r2SCAN+rVV10 gives ScInSe2 (R3m) a C11 of 81.2 GPa, a C12 of 27.2 GPa, a C13 of 26.8 GPa, a C33 of 99.5 GPa, a C44 of 22.1 GPa and a C14 of -1.8 GPa.
DFT-r2SCAN predicts that Ca7Sb3O2 (I4/mmm) has a perceptual lightness L* of 56, an a* (CIELAB colour) of -2, a CIELAB yellow-blue coordinate b* of -14 and a CIE 1976 a,b chroma of 14.
DFT-r2SCAN gives Zr2Se (Pnnm) a spectral reflectance R(λ) at 450 nm of 49 %, a spectral reflectance R(λ) at 550 nm of 52 %, a spectral reflectance R(λ) at 633 nm of 53 % and a spectral reflectance R(λ) at 650 nm of 54 %.
DFT-r2SCAN gives ScMgAgIn (F-43m) a real part of the dielectric function at 633 nm of -1.6 and an imaginary dielectric function ε_2(633 nm) of 13.
DFT-r2SCAN predicts that Zr3Ru3Ge2Si (P-62m) has a 4d orbital population per Zr atom (occupied states) of 3.0, an E_F-referenced center of mass of the occupied Zr 4d partial DOS of -2.85 eV, a 4d orbital population per Ru atom (occupied states) of 7.4, an E_F-referenced center of mass of the occupied Ru 4d partial DOS of -2.74 eV, a 4s orbital population per Ge atom (occupied states) of 1.3 and an E_F-referenced center of mass of the occupied Ge 4s partial DOS of -9.64 eV.
DFT-r2SCAN gives Sr4LaMg5 (P4/mmm) a bulk elastic modulus of 22 GPa.
r2SCAN+rVV10 gives Ca2O(OH)2 (P-3m1) a m_e* of 0.55 m_e.
DFT-r2SCAN gives MnCo2Al3 (P4/mmm) a principal EFG component V_zz at the Mn site of 2.41 ×10²¹ V/m², a η of the EFG at Mn of 0.00, a magnitude of e²qQ/h at the Mn site of 19.3 MHz, a highest-frequency Mn NQR line of 5.78 MHz, a principal EFG component V_zz at the Co site of 0.87 ×10²¹ V/m² and a η of the EFG at Co of 0.00.
DFT-r2SCAN gives SrCu5Ga2 (Immm) a spectral reflectance R(λ) at 450 nm of 58 %, a spectral reflectance R(λ) at 550 nm of 75 %, a spectral reflectance R(λ) at 633 nm of 83 % and a spectral reflectance R(λ) at 650 nm of 83 %.
DFT-r2SCAN gives CsGdCr2O8 (P-3m1) a ΔE_f of -2.39 eV per atom.
DFT-r2SCAN gives Sc3Zr4Al (Immm) a volume of 22.9 Å^3/atom.
DFT-r2SCAN predicts that double perovskite Ca2GaNbO6 has an energy above the ground-state hull of 2 meV per atom, a cohesive energy of 6.02 eV per atom and a calculated density of 4.91 g cm⁻³.